DFT results

compound & symmetry & functional & remark & result \\
\hline
Be2Zn4S2TeSe3 & C2 & revPBE0 & - & calculated band-gap energy 3.49 eV \\
Ta2WTi3 & Amm2 & vdW-DF3-opt2 & doubtful: it includes the strain energy of another functional's geometry & heat of formation 0.02 eV per atom \\